We ran B2GP-PLYP-D3(BJ)//ωB97X-D3(BJ) on gaseous MoCp2Br (name: bromobis(cyclopentadienyl)molybdenum) (remark: not checked against measurements; a ground state's spin is unsure) and found that its adiabatic ionization energy is 6.08 eV. We ran ωB97M-V//ωB97X-D3(BJ) on gaseous OsI2 (name: osmium diiodide) (remark: not checked against measurements) and found that its adiabatic ionization energy is 8.90 eV and its adiabatic electron affinity is 2.88 eV. When gaseous GaCl2(NH2) (name: amidodichlorogallium) is calculated with B2GP-PLYP-D3(BJ)//ωB97X-D3(BJ) (remark: not checked against measurements), the adiabatic ionization energy is 9.78 eV, the adiabatic electron affinity is 1.10 eV and the anion vertical detachment energy is 2.65 eV. When gaseous AuI2 (name: gold diiodide) is calculated with PBE0-D3(BJ)//ωB97X-D3(BJ) (remark: not checked against measurements; a ground state's spin is unsure), the adiabatic ionization energy is 8.87 eV. When gaseous CH3OO (name: methylperoxyl radical) is calculated with r²SCAN-D4//ωB97X-D3(BJ) (remark: the ion is at best metastable), the adiabatic ionization energy is 10.01 eV. When gaseous GaH2Cl (name: chlorodihydridogallium) is calculated with ωB97M-V//ωB97X-D3(BJ) (remark: not checked against measurements), the adiabatic ionization energy is 10.68 eV, the vertical electron affinity is 0.14 eV, the adiabatic electron affinity is 0.70 eV and the anion vertical detachment energy is 1.67 eV. When gaseous Hf(OMe)4(NHMe2) (name: (dimethylamine)tetramethoxohafnium) is calculated with PBE0-D3(BJ)//ωB97X-D3(BJ) (remark: not checked against measurements; DFT may falsely share the charge between the ion's pieces), the adiabatic ionization energy (the cation is in loosely held pieces) is 7.57 eV. We ran r²SCAN-D4//ωB97X-D3(BJ) on gaseous Si(SiCl3)Cl2 (name: dichloro(trichlorosilyl)silicon) and found that its adiabatic ionization energy is 7.64 eV. When gaseous Hf(SiH3)3 (name: tris(silyl)hafnium) is calculated with ωB97M-V//ωB97X-D3(BJ) (remark: not checked against measurements), the adiabatic ionization energy (the cation is rearranged) is 6.60 eV. When gaseous ScH2 (name: scandium dihydride) is calculated with CCSD(T)//ωB97X-D3(BJ) (remark: not checked against measurements; a ground state's spin is unsure), the adiabatic ionization energy is 6.70 eV. When gaseous AlHI (name: hydridoiodoaluminium) is calculated with B2GP-PLYP-D3(BJ)//ωB97X-D3(BJ), the adiabatic ionization energy is 7.08 eV. We ran ωB97M-V//ωB97X-D3(BJ) on gaseous SnCl2(OPh) (name: dichloro(phenoxo)tin) (remark: not checked against measurements) and found that its adiabatic ionization energy (the cation is rearranged) is 7.51 eV. When gaseous Si2H5Cl (name: chlorodisilane) is calculated with r²SCAN-D4//ωB97X-D3(BJ), the adiabatic ionization energy is 9.35 eV. We ran ωB97M-V//ωB97X-D3(BJ) on gaseous SbCl(SH) (name: chloro(sulfanyl)antimony) (remark: not checked against measurements) and found that its adiabatic ionization energy is 7.80 eV. When gaseous CH3OCH2C(CH3)OH is calculated with ωB97M-V//ωB97X-D3(BJ) (remark: not checked against measurements), the adiabatic ionization energy is 5.85 eV. When gaseous AsH2(NEtMe) (name: (ethylmethylamino)arsine) is calculated with ωB97M-V//ωB97X-D3(BJ) (remark: not checked against measurements; the ion is at best metastable), the adiabatic ionization energy is 7.65 eV, the adiabatic electron affinity is -0.69 eV and the anion vertical detachment energy is 0.84 eV. We ran ωB97M-V//ωB97X-D3(BJ) on gaseous GaCl(NC4H8) (name: chloro(pyrrolidino)gallium) (remark: not checked against measurements) and found that its adiabatic ionization energy is 7.02 eV. When gaseous BF2Cl (name: chlorodifluoroborane) is calculated with r²SCAN-D4//ωB97X-D3(BJ), the adiabatic ionization energy is 12.36 eV. We ran CCSD(T)//ωB97X-D3(BJ) on gaseous AsCl2(NEtMe) (name: dichloro(ethylmethylamino)arsine) (remark: not checked against measurements; the ion is at best metastable) and found that its adiabatic ionization energy is 8.41 eV. We ran r²SCAN-D4//ωB97X-D3(BJ) on gaseous C2H2 (name: acetylene) and found that its adiabatic ionization energy is 11.11 eV. We ran ωB97M-V//ωB97X-D3(BJ) on gaseous ZrF3(NMe3) (name: trifluoro(trimethylamine)zirconium) (remark: not checked against measurements) and found that its adiabatic ionization energy is 5.51 eV. We ran ωB97M-V//ωB97X-D3(BJ) on gaseous ZnEt(PMe3) (name: ethyl(trimethylphosphine)zinc) (remark: not checked against measurements) and found that its adiabatic ionization energy is 4.40 eV. When gaseous TaF5(CO) (name: carbonylpentafluorotantalum) is calculated with ωB97M-V//ωB97X-D3(BJ) (remark: not checked against measurements), the adiabatic ionization energy (the cation is rearranged) is 11.52 eV, the vertical electron affinity is 0.47 eV, the adiabatic electron affinity is 1.71 eV and the anion vertical detachment energy is 2.87 eV. When gaseous CuCl(OH) (name: chloro(hydroxo)copper) is calculated with PBE0-D3(BJ)//ωB97X-D3(BJ) (remark: not checked against measurements; a ground state's spin is unsure), the adiabatic ionization energy is 10.60 eV. When gaseous Zr(NH2)(NMe2) (name: amido(dimethylamido)zirconium) is calculated with CCSD(T)//ωB97X-D3(BJ) (remark: not checked against measurements; a ground state's spin is unsure), the adiabatic ionization energy is 5.70 eV, the vertical electron affinity is 0.43 eV and the adiabatic electron affinity is 0.56 eV. We ran r²SCAN-D4//ωB97X-D3(BJ) on gaseous NEtMe2 (name: ethyldimethylamine) and found that its adiabatic ionization energy is 7.33 eV. We ran B2GP-PLYP-D3(BJ)//ωB97X-D3(BJ) on gaseous NiCl2(C2H4) (name: dichloro(ethylene)nickel) (remark: not checked against measurements; spin-contaminated) and found that its adiabatic ionization energy (the cation is rearranged) is 9.63 eV, its adiabatic electron affinity is 2.75 eV and its anion vertical detachment energy is 3.15 eV. We ran ωB97M-V//ωB97X-D3(BJ) on gaseous PtI (name: platinum monoiodide) (remark: not checked against measurements; includes a large, rough spin-orbit shift; the ion may have a lower form) and found that its adiabatic ionization energy is 8.80 eV. When gaseous NF2Br (name: bromodifluoroamine) is calculated with B2GP-PLYP-D3(BJ)//ωB97X-D3(BJ) (remark: not checked against measurements), the adiabatic ionization energy is 10.82 eV, the vertical electron affinity is 0.54 eV and the adiabatic electron affinity (the anion is in loosely held pieces) is 2.51 eV. When gaseous SbCl2(NH3) (name: amminedichloroantimony) is calculated with ωB97M-V//ωB97X-D3(BJ) (remark: not checked against measurements), the adiabatic ionization energy is 6.52 eV. When gaseous Me2SO2 (name: dimethyl sulfone) is calculated with r²SCAN-D4//ωB97X-D3(BJ), the adiabatic ionization energy is 10.28 eV. When gaseous CF2 (name: difluorocarbene) is calculated with r²SCAN-D4//ωB97X-D3(BJ), the adiabatic ionization energy is 11.02 eV.